Calculated properties

| Crystal | Theory | Lowest zone-center optical phonon frequency (negative if imaginary) [cm-1] |
|---|---|---|
| Cu3Au-type VIr₃ | WC | 121.7 |